We ran r²SCAN+rVV10 on the reaction O-H* + RuCp2 → O-Ru(C5H5)* + CpH (RuCp2 = bis(cyclopentadienyl)ruthenium) on α-cristobalite SiO2(101) with 4.9 single silanols per nm² (1.63 nm² cell) and found that its H-C distance at the transition state (a bond that the reaction forms) is 1.13 Å, its Ru-O distance at the transition state (a bond that the reaction forms) is 2.98 Å, its O-H distance at the transition state (a bond that the reaction breaks) is 1.90 Å, its Ru-C distance at the transition state (a bond that the reaction breaks, shortest of 5) is 2.18 Å, its Ru-C distance at the transition state (a bond that the reaction breaks, longest of 5) is 2.43 Å and its lower bound on the transition state's imaginary frequency is 182 cm-1.
When ZrCl4 adsorbed on a full inhibitor layer of butanethiol (bound by BuSH + OH* → C4H9S* + H2O; 3.3 per nm²), less one molecule per cell, on a-HfO$_2$ slab with 6.7 surface OH per nm² (1.19 nm² supercell) is calculated with r²SCAN+rVV10 (remark: not checked against measurements; one patch of a glass that a learned potential made), the molecular adsorption energy (negative if bound) is -1.70 eV.
When the reaction C2H5S2* → C2H4S + S* + H* at a full inhibitor layer of 1,2-ethanedithiol (bound by ethanedithiol → C2H5S2* + ½ H2; 3.4 per nm²) on pristine TiN(100) (1.78 nm² supercell) is calculated with rev-vdW-DF2//r²SCAN+rVV10 (remark: r2SCAN+rVV10 missed its lab check on layers' densities and losses), the activation barrier is 2.25 eV, the reaction energy (to the adsorbed products) is 1.60 eV, the reaction energy (to the separated products) is 2.53 eV and the desorption energy of the gaseous product is 0.92 eV.
When the reaction C8H20NSi* + H2O → SiMe2(nBu)(NMe2) + OH* at a full inhibitor layer of butyl(dimethylamino)dimethylsilane (bound by SiMe2(nBu)(NMe2) → SiC8H20N* + ½ H2; 2.0 per nm²) on bare W(110) (1.48 nm² cell) is calculated with r²SCAN+rVV10 (remark: this method missed its lab check on layers' densities and losses; a higher saddle may lie on the way), the activation barrier (from the adsorbed state) is 0.73 eV and the transition-state energy (relative to the separated reactants) is 0.48 eV.
We ran transition-state theory on rev-vdW-DF2//r²SCAN+rVV10 on the reaction HfCpCl3 → Hf(C5H5)Cl2* + Cl* (HfCpCl3 = trichloro(cyclopentadienyl)hafnium) at a full inhibitor layer of acetic acid (bound by AcOH → C2H3O2* + ½ H2; 6.7 per nm²), less one molecule per cell, on Cu(111) (clean surface) (1.48 nm² supercell, gas pressure 10 Pa) (remark: not checked against measurements; from a constrained structure, not a true saddle; the inhibitors move aside, over an unknown barrier; the top may be a constrained point on the way into the layer; with estimated vibrations) and found that its log10 of the reverse rate constant in s⁻¹ (250 °C) is 12.4 and its log10 of the forward rate per site in s⁻¹, ignoring the reverse reaction (250 °C) is 3.1.
We ran r²SCAN+rVV10 on HfCl4 adsorbed on a full inhibitor layer of imidazole (bound by imidazole → C3H3N2* + ½ H2; 4.4 per nm²) on Ru(0001) (clean surface) (1.57 nm² supercell) and found that its shortest distance from the molecule's Hf to an inhibitor's N is 2.22 Å, its height of the precursor's Hf above the undisturbed layer's top heavy atom is 1.4 Å and its net Bader charge of the adsorbed molecule is -0.11 e.
When the reaction [C8H17O3P]H* + HfCl4 → [C8H17O3P]HfCl3* + HCl at a full inhibitor layer of octylphosphonic acid (bound by OctPO3H2 + NH2* → PC8H18O3* + NH3; 4.3 per nm²) on amorphous Si$_3$N$_4$ surface with 4.3 NH$_2$ nm⁻² and 4.3 NH nm⁻² (1.16 nm² supercell, gas pressure 10 Pa) is calculated with transition-state theory on rev-vdW-DF2//r²SCAN+rVV10 (remark: not checked against measurements; from a constrained structure, not a true saddle; its edge-sharing tetrahedra may be unusually reactive; one patch of a glass that a learned potential made; the slab has a lower form; the top may be a constrained point on the way into the layer; with estimated vibrations), the Arrhenius activation energy of the reaction from the adsorbed state (250 °C) is 1.74 eV, the log10 of the rate constant of the reaction from the adsorbed state in s⁻¹ (250 °C) is -5.6 and the log10 of the reaction probability per collision (250 °C) is -20.1.
When MoCl5 adsorbed on a full inhibitor layer of phenylphosphonic acid (bound by PhPO3H2 + OH* → PC6H6O3* + H2O; 3.6 per nm²) on a-Al$_2$O$_3$ slab with 7.2 surface OH per nm² (1.11 nm² supercell, gas pressure 10 Pa) is calculated with transition-state theory on r²SCAN+rVV10 (remark: not checked against measurements; one patch of a glass that a learned potential made; the slab has a lower form; with estimated vibrations), the log10 of the equilibrium fractional coverage by the intact molecule, ignoring reactions (400 °C) is -6.4.
We ran optB88-vdW//r²SCAN+rVV10 on the reaction Mo(CO)6 → Mo(CO)6* (between the inhibitors) at a full inhibitor layer of iodoethane (bound by EtI → C2H5* + I*; 2.6 per nm²), less one molecule per cell, on Mo(110) (clean surface) (1.54 nm² supercell) (remark: not checked against measurements; the inhibitors move aside, over an unknown barrier; the top is only an upper limit; the top may be a constrained point on the way into the layer) and found that its transition-state energy (relative to the separated reactants) is -1.16 eV.
When the reaction MoOCl4 → MoOCl3* + Cl* on amorphous InGaZnO4 with 6.9 OH per nm² (1.16 nm² cell) is calculated with optB88-vdW//r²SCAN+rVV10 (remark: r2SCAN+rVV10 missed its lab check on barriers; a higher saddle may lie on the way; includes a rearrangement of the surface; one patch of a glass that a learned potential made; other bonds change too; the adsorbed molecule has a nearly broken bond; the slab has a lower form), the activation barrier (from the adsorbed state) is 0.28 eV.
When methoxo(methyl)bis(methylcyclopentadienyl)hafnium adsorbed on amorphous Si$_2$N$_2$O surface terminated with 1.7 NH$_2$, 3.4 OH and 3.4 NH groups per nm² (1.18 nm² supercell, gas pressure 10 Pa) is calculated with transition-state theory on optB88-vdW//r²SCAN+rVV10 (remark: not checked against measurements; one patch of a glass that a learned potential made; the slab has a lower form), the log10 of the equilibrium fractional coverage by the intact molecule, ignoring reactions (250 °C) is -2.6.